Calculated properties

| crystal | symmetry | system | theory | remark | result | experimental value |
|---|---|---|---|---|---|---|
| BaSrAg2P2 | P-3m1 | -3.6% (0001) biaxial strain, out-of-plane dimension fixed | M05-2X | - | calculated smallest direct gap 3.012 eV | - |
| Ba4InGa5Si2 | Imm2 | - | optB86b-vdW | doubtful: it includes the strain energy of another functional's geometry | formation energy -0.5 eV per atom | - |
| MgZn4SeTe4 | Imm2 | - | DFT (r2SCAN) | - | lowest optical phonon at the zone centre (negative if imaginary) 38.95 cm⁻¹; mean electronic relative permittivity 6.947; long-wavelength refractive index (mean over directions) 2.636 | - |
| TiSn2S4Se2 | P-3m1 | - | vdW-DF3-opt1 | doubtful: the gap is so narrow that the bands may be inverted | hole mass (harmonic mean over directions) 0.397 m_e | - |
| CsCuC2 | P4/mmm | - | HISS+SOC | - | elastic constant C33 259.8 GPa; elastic constant C44 1.10 GPa; Poisson's ratio (Hill average) 0.304 | - |
| Al2In2PAsSb2 | Cm | -0.5% uniaxial deformation along [100] | hybrid DFT (HSE06) | without LO-TO splitting | highest zone-center phonon frequency 358 cm⁻¹ | - |
| Ba2MgCu | R3m | - | HISS | - | calculated band gap 0.0 eV | - |
| Y6LuScO2 | Fm-3m | - | LAK | - | density of states within about 0.4 eV of the Fermi level 1.219 states/eV per atom | - |
| AgAuCuSbS4 | P222 | - | DFT-PBEsol | - | formation energy 0.2 eV per atom | - |
| Zr3SSe5 | P3m1 | (0001)-plane biaxial strain: -1% | HSE06+D3(BJ) | - | lowest optical phonon at the zone centre (negative if imaginary) 28.80 cm⁻¹ | - |
| InAlBAs3 | Pmn21 | - | hybrid DFT (HSE06) | doubtful: it includes the strain energy of another functional's geometry | formation energy -0.2 eV per atom | - |
| bismuth orthophosphate | Cmcm | - | r2SCAN+rVV10 | - | formation energy -2.1 eV per atom | BiPO4 (monoclinic, P21/c): formation enthalpy -1173 kJ/mol |